Relaxed structures from a DFT study of Hf on Si's site near the interface of monoclinic HfO2(001) on amorphous SiO2

They can include metastable forms and reference structures, such as a clean host or a free molecule. Learned potentials proposed many of the starting structures, and made any amorphous part.

A periodic cell (Hf51O178Si38, charge +2), relaxed in HSE06:
267
Lattice="11.4649 0 0 0.1224 11.5557 0 0 0 26.6217" pbc="T T T"
O 2.851 8.592 0.035
O 3.413 11.249 0.028
O 7.941 8.89 0.108
O 1.108 6.736 0.165
O 6.116 4.137 0.264
O 9.777 5.215 0.43
O 2.786 2.186 0.5
O 0.568 9.31 0.464
O 7.413 0.289 0.578
O 5.464 7.049 0.629
O 0.989 4.09 0.739
Hf 5.641 11.403 0.671
Hf 3.573 6.757 0.839
Hf 9.962 9.078 0.959
Hf 0.763 2.002 1.133
Hf 7.736 4.505 1.167
Hf 9.06 0.83 1.365
Hf 4.694 3.178 1.362
Hf 2.408 10.015 1.531
Hf 0.07 5.756 1.626
Hf 6.807 7.989 1.647
O 1.151 0.179 1.742
O 8.321 2.725 1.774
O 3.668 4.938 1.762
O 5.839 9.729 1.862
O 10.583 7.452 2.034
O 1.073 3.783 2.186
O 5.455 1.448 2.321
O 7.769 6.17 2.391
O 10.09 10.726 2.367
O 3.277 8.314 2.528
O 10.872 1.767 2.698
O 8.568 8.69 2.722
O 3.841 10.947 2.74
O 6.306 4.031 2.781
O 1.645 6.256 2.848
O 8.109 0.582 3.233
O 3.538 2.85 3.192
O 10.351 5.11 3.227
O 1.229 9.694 3.257
O 5.864 7.556 3.433
Hf 7.081 2.298 3.669
Hf 2.673 4.642 3.676
Hf 9.446 7 3.741
Hf 4.815 9.336 3.728
Hf 0.307 11.51 3.65
Hf 3.932 1.041 4.011
Hf 1.75 7.917 4.148
Hf 8.619 10.325 4.083
Hf 10.731 3.331 4.182
Hf 6.306 5.683 4.161
O 1.903 0.764 4.369
O 6.621 10.018 4.448
O 8.788 3.009 4.525
O 4.325 5.379 4.49
O 11.2 7.527 4.58
O 1.236 3.628 4.882
O 5.82 1.321 5.003
O 10.508 10.539 5.02
O 8.199 5.919 5.093
O 3.623 8.252 5.143
O 11.11 1.451 5.311
O 4.35 10.724 5.324
O 6.563 3.785 5.371
O 2.071 6.054 5.418
O 8.926 8.381 5.368
O 3.549 2.065 5.854
O 1.336 8.964 5.915
O 8.243 11.32 5.893
O 10.46 4.345 5.966
O 5.944 6.61 6.022
Hf 1.555 1.73 6.251
Hf 6.247 10.96 6.293
Hf 8.421 4.053 6.376
Hf 3.916 6.362 6.393
Hf 10.825 8.619 6.351
Hf 9.864 0.419 6.715
Hf 5.269 2.752 6.71
Hf 3.079 9.661 6.744
Hf 0.733 5.085 6.771
Hf 7.667 7.356 6.807
O 2.106 11.457 7.017
O 8.938 2.237 7.136
O 4.355 4.544 7.144
O 6.705 9.14 7.111
O 11.291 6.857 7.241
O 6.168 1.053 7.638
O 1.611 3.367 7.62
O 10.846 10.282 7.627
O 8.537 5.653 7.764
O 3.977 7.964 7.758
O 0.072 1.291 7.931
O 4.755 10.518 7.92
O 6.985 3.622 7.988
O 2.421 5.917 8.038
O 9.334 8.187 8.043
O 8.781 0.071 8.506
O 4.229 2.427 8.509
O 1.982 9.308 8.499
O 11.138 4.714 8.608
O 6.63 7.034 8.668
Hf 7.877 1.871 8.91
Hf 1.056 11.118 8.872
Hf 3.297 4.216 8.973
Hf 5.637 8.811 8.95
Hf 10.207 6.508 9.088
Hf 4.667 0.6 9.282
Hf 0.119 2.895 9.361
Hf 9.343 9.834 9.369
Hf 7.07 5.209 9.45
Hf 2.458 7.557 9.462
O 2.675 0.256 9.655
O 7.364 9.511 9.755
O 9.606 2.437 9.866
O 5.067 4.893 9.862
O 0.5 7.098 9.932
O 6.554 0.845 10.245
O 11.222 10.142 10.189
O 1.983 3.186 10.265
O 8.94 5.365 10.39
O 4.397 7.744 10.387
O 0.436 0.996 10.541
O 7.309 3.293 10.526
O 5.111 10.233 10.513
O 2.81 5.603 10.639
O 9.67 7.894 10.763
O 4.284 1.636 11.049
O 2.079 8.825 11.111
O 8.941 10.949 11.139
O 11.225 3.871 11.249
Hf 2.292 1.216 11.519
O 6.698 6.129 11.524
Hf 9.192 3.627 11.592
Hf 4.686 5.925 11.634
Hf 7.037 10.449 11.621
Hf 0.091 8.231 11.734
Hf 6.097 2.201 11.792
Hf 10.733 11.53 11.833
Hf 3.822 9.468 11.901
Hf 1.515 4.6 12.035
O 2.988 11.143 12.331
Hf 8.397 7.037 12.431
O 7.509 8.762 12.424
O 4.989 3.87 12.482
O 1.443 6.853 12.581
O 10.995 9.83 12.704
O 9.609 1.649 12.787
O 2.517 2.903 12.829
O 7.174 0.672 12.876
O 7.587 3.07 13.031
O 3.976 7.704 13
O 9.328 4.931 13.112
O 5.419 10.518 13.089
O 0.667 0.646 13.157
O 10.477 7.053 13.221
O 3.268 5.381 13.28
Si 3.967 3.134 13.536
O 4.754 1.622 13.586
Si 8.223 1.705 13.636
Si 2.695 6.872 13.602
O 0.449 4.763 13.673
Si 10.562 5.556 13.977
Si 5.005 0.077 14.229
O 1.573 9.809 14.283
O 8.135 6.929 14.431
Si 0.801 11.274 14.47
O 3.87 3.529 15.057
O 2.275 7.395 15.078
O 10.76 11.004 15.056
O 3.887 11.109 15.076
O 8.178 1.692 15.259
O 6.109 0.27 15.381
O 10.405 5.314 15.598
Si 1.61 8.797 15.559
O 1.466 0.386 15.742
O 8.971 9.118 15.678
Si 8.287 7.646 15.844
O 11.544 8.663 16.054
Si 10.367 9.801 16.07
Si 6.869 1.406 16.219
Si 2.876 11.132 16.311
O 5.983 2.761 16.431
Si 4.585 3.591 16.486
O 6.822 7.779 16.489
O 2.488 9.588 16.679
O 4.739 5.163 16.811
Si 10.327 5.821 17.127
O 9.139 6.9 17.055
O 3.519 2.972 17.52
O 10.288 10.434 17.543
O 3.357 0.325 17.599
O 0.311 6.393 17.58
O 7.189 0.807 17.686
O 4.646 7.693 17.787
Si 6.156 8.313 17.835
O 6.371 9.9 17.869
Si 4.311 6.123 18.036
Si 3.066 1.706 18.386
O 10.046 4.747 18.415
O 2.758 5.958 18.418
O 1.492 1.78 18.748
Si 7.037 11.114 18.701
Si 1.287 6.395 18.856
Si 10.065 10.694 19.1
O 6.81 7.731 19.22
O 5.24 5.609 19.263
O 8.472 10.774 19.388
O 10.71 0.503 19.519
O 1.304 7.823 19.569
O 3.959 1.741 19.717
Si 10.787 4.444 19.826
O 5.933 11.392 19.846
Si 0.424 1.508 19.923
O 0.669 5.328 19.949
O 10.751 9.503 19.964
Si 6.355 6.445 20.063
O 11.144 2.931 20.218
O 7.661 5.517 20.347
Si 0.731 9.001 20.483
O 1.838 10.188 20.469
Si 4.833 0.795 20.679
O 1.225 1.04 21.27
O 9.998 4.839 21.321
O 5.876 1.725 21.484
O 5.68 6.818 21.498
O 3.715 0.011 21.59
Si 2.238 11.261 21.625
Si 8.366 5.024 21.692
O 5.315 4.226 21.945
O 0.564 8.487 22.022
O 7.803 3.575 22.18
Si 6.273 2.992 22.364
Si 5.122 5.721 22.542
O 8.285 6.155 22.845
O 3.612 5.917 22.992
O 1.729 10.607 23.039
Hf 11.38 4.569 23.239
Si 0.746 9.336 23.393
O 6.044 2.487 23.887
O 1.644 4.799 23.916
O 5.978 5.791 23.914
O 10.776 9.808 23.939
O 11.153 2.916 24.13
Si 7.34 6.586 24.128
O 10.101 0.687 24.281
O 7.078 8.15 24.309
Si 3.152 5.178 24.378
O 3.514 1.361 24.519
O 10.453 5.64 24.457
O 1.309 8.365 24.549
O 8.272 10.389 24.465
O 3.99 3.832 24.73
Si 4.749 2.415 24.833
Si 9.792 10.762 24.773
Si 11.063 1.653 25.099
Si 7.256 9.435 25.297
O 8.066 6.025 25.477
O 1.104 1.132 25.624
O 3.323 6.108 25.632
O 5.925 10.217 25.698
Si 9.676 6.211 25.757
Si 2.774 1.038 25.923
O 10.121 7.709 26.022
Si 1.337 8.201 26.152
O 5.148 1.836 26.312
O 9.96 10.809 26.391
O 10.484 1.938 26.615

A periodic cell (Hf51O178Si38, charge -3, net moment 1 μB), relaxed in HSE06:
267
Lattice="11.4649 0 0 0.1224 11.5557 0 0 0 26.6217" pbc="T T T"
O 3.317 11.293 0.026
O 10.37 1.935 0.129
O 9.981 5.223 0.063
O 0.832 4.066 0.208
O 7.79 6.436 0.235
O 2.727 8.511 0.186
O 7.919 9.026 0.154
O 6.014 4.099 0.328
O 2.784 2.27 0.608
O 0.5 9.25 0.57
O 7.4 0.232 0.661
Hf 5.656 11.347 0.686
Hf 9.93 9.075 1.04
O 5.309 6.897 1.111
Hf 3.42 6.723 1.154
Hf 0.647 2.334 1.306
Hf 7.579 4.531 1.282
Hf 9.078 0.842 1.434
Hf 4.629 3.128 1.446
Hf 6.884 7.851 1.638
Hf 2.36 10.128 1.568
Hf 11.484 5.421 1.711
O 1.126 0.303 1.792
O 8.179 2.682 1.789
O 3.544 4.81 1.831
O 5.835 9.636 1.82
O 10.375 7.217 1.896
O 5.449 1.409 2.377
O 10.079 10.694 2.431
O 3.289 8.399 2.621
O 7.785 6.07 2.701
O 1.74 6.342 2.71
O 3.877 10.977 2.725
O 10.722 1.663 2.791
O 1.105 3.67 2.76
O 6.24 4.052 2.842
O 8.565 8.696 2.753
O 8.131 0.597 3.329
O 1.253 9.76 3.289
O 3.677 2.89 3.402
O 10.569 5.311 3.574
O 6.011 7.629 3.575
Hf 0.215 0.025 3.672
Hf 7.12 2.325 3.68
Hf 2.61 4.633 3.744
Hf 4.885 9.332 3.706
Hf 9.47 6.996 3.773
Hf 3.98 1.032 4.06
Hf 10.844 3.357 4.107
Hf 1.787 7.953 4.135
Hf 8.658 10.323 4.111
Hf 6.33 5.704 4.251
O 1.947 0.815 4.422
O 6.649 10.121 4.44
O 8.821 3.136 4.463
O 4.327 5.49 4.494
O 11.223 7.757 4.486
O 5.872 1.332 5.066
O 10.539 10.579 5.075
O 1.327 3.649 5.216
O 8.236 5.965 5.242
O 3.668 8.265 5.178
O 4.375 10.725 5.33
O 11.156 1.475 5.353
O 6.588 3.8 5.396
O 2.025 6.112 5.388
O 8.943 8.422 5.4
O 1.388 8.979 5.945
O 3.609 1.982 5.985
O 8.284 11.285 5.974
O 10.492 4.305 6.056
O 5.956 6.593 6.134
Hf 1.589 1.776 6.291
Hf 10.864 8.673 6.324
Hf 6.279 11 6.291
Hf 8.491 4.069 6.359
Hf 3.92 6.394 6.367
Hf 9.904 0.452 6.723
Hf 5.322 2.77 6.728
Hf 3.123 9.686 6.742
Hf 0.752 5.066 6.785
Hf 7.711 7.376 6.827
O 2.117 11.452 7.046
O 8.91 2.216 7.108
O 4.313 4.532 7.105
O 6.692 9.148 7.09
O 11.266 6.867 7.179
O 6.211 1.07 7.682
O 10.886 10.302 7.669
O 1.657 3.373 7.77
O 8.585 5.668 7.829
O 4.006 7.992 7.783
O 4.782 10.557 7.933
O 0.108 1.321 7.964
O 7.016 3.654 7.988
O 2.446 5.963 8.021
O 9.356 8.229 8.045
O 2.023 9.335 8.522
O 8.874 0.132 8.575
O 4.314 2.483 8.583
O 11.211 4.774 8.668
O 6.693 7.101 8.713
Hf 7.904 1.899 8.941
Hf 5.674 8.844 8.932
Hf 1.096 11.141 8.871
Hf 3.318 4.239 8.955
Hf 10.23 6.541 9.063
Hf 4.723 0.633 9.292
Hf 0.182 2.932 9.385
Hf 7.122 5.239 9.429
Hf 2.501 7.582 9.435
Hf 9.399 9.86 9.364
O 2.715 0.289 9.669
O 7.405 9.594 9.71
O 9.645 2.588 9.77
O 5.071 4.997 9.803
O 0.529 7.175 9.896
O 11.281 10.155 10.229
O 6.596 0.818 10.253
O 2.063 3.188 10.337
O 4.42 7.769 10.396
O 7.244 3.438 10.509
O 8.961 5.478 10.458
O 5.149 10.243 10.517
O 0.469 1.023 10.566
O 2.799 5.627 10.622
O 9.706 7.973 10.72
O 4.359 1.599 11.1
O 2.121 8.862 11.111
O 8.997 10.953 11.171
O 11.271 3.84 11.278
Hf 2.363 1.226 11.517
O 6.692 6.147 11.508
Hf 9.164 3.551 11.57
Hf 4.71 5.938 11.586
Hf 7.084 10.462 11.602
Hf 0.129 8.292 11.687
Hf 10.651 0 11.849
Hf 6.235 2.203 11.791
Hf 3.863 9.478 11.889
Hf 1.565 4.574 12.012
Hf 8.432 6.996 12.291
O 7.539 8.741 12.331
O 5.041 3.876 12.448
O 3.03 11.15 12.361
O 1.454 6.915 12.575
O 11.057 9.866 12.744
O 9.678 1.639 12.882
O 2.576 2.89 12.872
O 7.238 0.625 12.953
O 4.008 7.737 13.008
O 9.344 4.925 13.074
O 10.477 7.072 13.129
O 5.475 10.5 13.095
O 0.705 0.661 13.186
O 7.598 3.075 13.153
O 3.289 5.408 13.237
Si 4.057 3.118 13.504
O 4.816 1.61 13.63
O 0.494 4.791 13.645
Si 2.721 6.892 13.56
Si 8.264 1.693 13.676
Si 10.591 5.58 13.867
Si 5.062 0.06 14.224
O 8.019 6.892 14.298
O 1.627 9.808 14.277
Si 0.828 11.257 14.463
O 4.012 3.606 15.008
O 2.327 7.38 15.064
O 3.943 11.046 15.063
O 10.804 10.987 15.105
O 8.215 1.657 15.315
O 6.122 0.245 15.429
O 10.448 5.449 15.487
Si 1.639 8.769 15.523
O 8.992 9.03 15.5
O 1.518 0.372 15.729
Si 8.176 7.622 15.689
O 0.096 8.605 15.949
Si 10.359 9.703 15.986
Si 6.899 1.377 16.251
O 6.733 7.929 16.341
Si 2.915 11.09 16.277
O 6.013 2.734 16.496
Si 4.625 3.583 16.476
O 2.475 9.566 16.675
O 4.77 5.139 16.882
O 8.899 6.802 16.928
Si 10.189 5.842 17.01
O 3.489 2.922 17.41
O 10.169 10.189 17.503
O 3.424 0.272 17.562
O 4.536 7.721 17.591
O 7.217 0.758 17.716
O 11.444 6.644 17.652
Si 6.053 8.307 17.733
Si 4.096 6.191 17.915
O 6.286 9.887 17.927
O 2.499 6.069 17.99
O 10.017 4.578 18.059
Si 3.071 1.663 18.307
O 1.497 1.673 18.631
Si 7.025 11.076 18.733
Si 1.114 6.372 18.753
O 6.619 7.612 19.095
Si 10.044 10.52 19.055
O 4.714 5.792 19.349
O 10.75 0.31 19.359
O 8.457 10.661 19.392
Si 10.68 4.298 19.534
O 3.968 1.754 19.63
O 0.623 5.099 19.623
O 1.288 7.648 19.712
Si 0.376 1.415 19.768
O 10.985 2.765 19.885
O 10.738 9.353 19.939
O 5.967 11.435 19.896
Si 6.051 6.404 20.007
O 7.197 5.271 20.088
Si 0.711 8.895 20.537
O 1.82 10.087 20.453
Si 4.807 0.847 20.661
O 9.691 4.787 20.706
O 1.164 0.976 21.129
Si 8.228 5.007 21.31
O 3.666 0.025 21.503
O 5.771 1.83 21.477
O 5.593 6.863 21.492
Si 2.194 11.237 21.555
O 7.687 3.675 22.107
O 5.176 4.298 22.079
O 0.517 8.517 22.097
O 8.267 6.392 22.175
Si 6.189 3.074 22.405
Si 5.212 5.813 22.674
O 1.731 10.642 22.997
O 3.819 6.162 23.326
Si 0.724 9.415 23.437
Si 7.732 6.702 23.694
O 6.369 5.846 23.803
O 6.001 2.476 23.897
O 10.772 9.954 23.936
O 1.74 5.016 24.136
O 7.372 8.177 24.253
O 10.108 0.821 24.357
O 11.012 3.219 24.492
O 8.938 6.026 24.536
O 8.291 10.522 24.501
O 3.433 1.49 24.62
Si 3.251 5.293 24.592
O 1.294 8.494 24.619
O 4.108 3.929 24.821
Si 9.813 10.887 24.842
Si 4.741 2.45 24.921
Si 10.997 1.818 25.242
Hf 0.173 4.919 25.267
Si 7.326 9.478 25.296
O 5.927 10.182 25.634
O 1.041 1.257 25.677
O 3.384 6.129 25.91
Si 2.667 1.143 26.027
O 10.007 7.879 25.96
Si 9.194 6.518 26.078
Si 1.248 8.174 26.21
O 5.162 1.792 26.354
O 9.981 10.837 26.448
O 0.85 6.631 26.522

A periodic cell (Hf50O178Si39), relaxed in r2SCAN:
267
Lattice="11.4649 0 0 0.1224 11.5557 0 0 0 26.6217" pbc="T T T"
O 2.947 8.657 0.131
O 7.958 8.945 0.092
O 3.421 11.27 0.074
O 10.513 1.961 0.196
O 0.887 4.019 0.235
O 5.944 4.12 0.296
O 8.299 6.214 0.329
O 1.285 6.775 0.262
O 0.623 9.319 0.547
O 2.806 2.2 0.601
O 7.432 0.275 0.661
Hf 5.674 11.345 0.69
O 5.486 6.831 0.94
Hf 3.554 6.752 1.032
Hf 10.02 9.07 0.968
Hf 0.815 2.201 1.332
Hf 7.491 4.545 1.285
Hf 9.102 0.845 1.429
Hf 4.612 3.115 1.424
Hf 0.26 5.602 1.624
Hf 6.948 7.858 1.62
Hf 2.44 10.086 1.59
O 1.2 0.278 1.818
O 8.267 2.768 1.773
O 3.511 4.851 1.792
O 5.888 9.615 1.822
O 10.562 7.256 1.879
O 5.461 1.43 2.39
O 10.121 10.705 2.416
O 3.302 8.328 2.605
O 0.923 3.741 2.664
O 7.728 6.085 2.706
O 8.66 8.642 2.716
O 10.808 1.729 2.791
O 3.926 10.949 2.75
O 6.185 4.027 2.857
O 1.684 6.275 2.864
O 10.33 5.087 3.145
O 8.157 0.599 3.303
O 3.527 2.825 3.307
O 1.265 9.725 3.304
O 5.971 7.596 3.528
Hf 7.132 2.319 3.693
Hf 9.49 6.931 3.707
Hf 4.908 9.308 3.72
Hf 0.343 11.543 3.691
Hf 2.629 4.593 3.764
Hf 3.998 1.011 4.063
Hf 8.684 10.301 4.093
Hf 10.858 3.352 4.187
Hf 1.8 7.941 4.174
Hf 6.326 5.698 4.255
O 1.951 0.767 4.429
O 6.678 10.079 4.431
O 8.847 3.065 4.512
O 4.313 5.428 4.497
O 11.232 7.564 4.531
O 5.884 1.329 5.053
O 10.561 10.541 5.062
O 1.319 3.629 5.17
O 8.262 5.939 5.213
O 3.678 8.249 5.182
O 4.398 10.716 5.342
O 11.16 1.467 5.362
O 6.608 3.791 5.41
O 2.057 6.083 5.446
O 8.951 8.399 5.369
O 3.611 2.013 5.945
O 1.374 8.964 5.944
O 8.298 11.296 5.934
O 10.503 4.403 5.966
O 5.963 6.591 6.114
Hf 1.603 1.735 6.313
Hf 10.85 8.62 6.337
Hf 6.298 10.966 6.301
Hf 8.486 4.067 6.377
Hf 3.927 6.365 6.408
Hf 9.913 0.417 6.73
Hf 5.327 2.748 6.738
Hf 0.782 5.061 6.819
Hf 7.726 7.353 6.818
Hf 3.131 9.657 6.754
O 2.143 11.435 7.05
O 8.987 2.242 7.147
O 4.354 4.524 7.143
O 6.714 9.126 7.093
O 11.312 6.857 7.237
O 6.225 1.045 7.671
O 1.661 3.347 7.748
O 10.888 10.269 7.655
O 8.588 5.647 7.826
O 4.013 7.96 7.791
O 4.787 10.526 7.939
O 0.112 1.288 7.969
O 7.022 3.629 8.014
O 9.355 8.2 8.032
O 2.451 5.922 8.063
O 8.842 0.092 8.536
O 2.021 9.302 8.519
O 4.299 2.439 8.567
O 11.159 4.711 8.647
O 6.691 7.053 8.719
Hf 7.924 1.88 8.921
Hf 1.1 11.11 8.89
Hf 3.329 4.21 8.995
Hf 5.677 8.815 8.954
Hf 10.238 6.525 9.084
Hf 4.715 0.599 9.298
Hf 0.17 2.893 9.394
Hf 9.392 9.833 9.368
Hf 7.111 5.215 9.463
Hf 2.506 7.565 9.47
O 2.715 0.259 9.677
O 7.397 9.569 9.716
O 9.644 2.444 9.893
O 5.098 4.904 9.866
O 0.539 7.112 9.932
O 11.272 10.135 10.219
O 6.6 0.85 10.267
O 2.034 3.18 10.324
O 4.441 7.743 10.406
O 8.976 5.411 10.455
O 5.142 10.242 10.524
O 0.468 0.998 10.56
O 7.344 3.304 10.554
O 2.834 5.61 10.655
O 9.694 7.952 10.708
O 4.324 1.618 11.086
O 2.123 8.858 11.117
O 8.973 10.968 11.145
O 11.261 3.869 11.281
Hf 2.32 1.21 11.542
O 6.712 6.109 11.523
Hf 9.224 3.634 11.622
Hf 4.709 5.928 11.646
Hf 7.065 10.475 11.609
Hf 0.124 8.279 11.709
Hf 6.135 2.205 11.807
Hf 10.751 11.553 11.844
Hf 3.868 9.474 11.916
Hf 1.564 4.595 12.044
O 7.525 8.76 12.343
Hf 8.412 7.027 12.351
O 3.033 11.149 12.372
O 5.002 3.857 12.501
O 1.467 6.911 12.594
O 11 9.851 12.723
O 9.636 1.667 12.827
O 7.211 0.679 12.898
O 2.533 2.889 12.856
O 4.026 7.715 13.009
O 7.602 3.088 13.067
O 9.369 4.931 13.131
O 10.474 7.085 13.133
O 5.467 10.508 13.106
O 0.688 0.666 13.161
O 3.287 5.402 13.287
O 4.771 1.593 13.616
Si 3.99 3.095 13.552
Si 2.727 6.899 13.603
Si 8.241 1.722 13.673
O 0.493 4.802 13.668
Si 10.611 5.621 13.93
Si 5.023 0.048 14.257
O 8.01 6.926 14.313
O 1.606 9.838 14.268
Si 0.821 11.295 14.477
O 3.853 3.502 15.062
O 2.335 7.426 15.085
O 3.922 11.021 15.099
O 10.784 11.012 15.079
O 8.177 1.711 15.297
O 6.119 0.275 15.411
O 10.47 5.536 15.535
Si 1.61 8.808 15.535
O 8.952 9.07 15.538
O 1.517 0.44 15.712
Si 8.127 7.662 15.724
O 11.521 8.605 15.899
Si 10.342 9.732 15.992
Si 6.859 1.424 16.256
O 6.66 7.959 16.314
Si 2.886 11.145 16.318
O 5.964 2.782 16.458
Si 4.56 3.623 16.494
O 4.673 5.217 16.736
O 2.393 9.632 16.707
O 8.814 6.807 16.948
Si 10.139 5.896 17.066
O 3.486 3.019 17.529
O 4.444 7.78 17.529
O 10.234 10.243 17.506
O 3.414 0.357 17.57
O 7.178 0.803 17.714
O 11.329 6.762 17.742
Si 5.968 8.349 17.707
Si 3.992 6.24 17.808
O 2.391 6.128 17.892
O 6.243 9.927 17.89
O 9.998 4.6 18.071
Si 3.063 1.724 18.38
O 1.487 1.717 18.702
Si 7.004 11.094 18.717
Si 1.064 6.434 18.763
O 6.496 7.635 19.078
Si 10.049 10.556 19.064
O 4.611 5.767 19.22
O 8.447 10.669 19.345
O 10.729 0.357 19.412
Si 10.644 4.348 19.566
O 0.588 5.157 19.64
O 3.98 1.778 19.691
O 1.32 7.694 19.728
Si 0.354 1.464 19.835
Si 5.908 6.395 19.938
O 5.963 11.437 19.902
O 10.963 2.822 19.963
O 7.067 5.269 20.037
O 10.733 9.382 19.954
Si 0.712 8.933 20.547
O 1.807 10.139 20.476
Si 4.819 0.841 20.696
O 9.607 4.881 20.689
O 1.148 1.015 21.2
Si 8.121 5.075 21.253
O 5.343 6.828 21.405
O 3.671 0.036 21.545
O 5.801 1.781 21.555
Si 2.196 11.271 21.587
O 5.083 4.249 22.025
O 7.634 3.751 22.106
O 8.034 6.481 22.087
O 0.531 8.54 22.115
Si 6.161 3.1 22.393
Si 4.99 5.773 22.582
O 1.771 10.654 23.044
O 3.517 5.933 23.183
Si 0.781 9.408 23.456
Si 7.505 6.769 23.605
O 6.11 5.953 23.751
O 5.979 2.614 23.939
O 10.849 9.978 24.003
O 7.217 8.253 24.188
O 10.121 0.866 24.399
O 8.734 6.117 24.419
O 1.492 5.125 24.51
O 8.328 10.527 24.51
O 3.481 1.41 24.587
O 11.236 3.197 24.592
Si 3.12 5.285 24.616
O 1.371 8.46 24.629
Si 9.845 10.899 24.844
Si 4.711 2.472 24.916
O 3.875 3.866 24.897
Si 11.094 1.755 25.289
Si 7.321 9.489 25.261
Si 0.346 4.476 25.4
O 1.107 1.135 25.709
O 5.958 10.236 25.663
O 3.563 6.252 25.772
Si 9.416 6.509 25.81
O 10.156 7.919 25.89
Si 2.751 1.06 25.996
O 10.581 5.365 26.032
Si 1.451 8.253 26.224
O 5.147 1.805 26.359
O 10.008 10.873 26.466
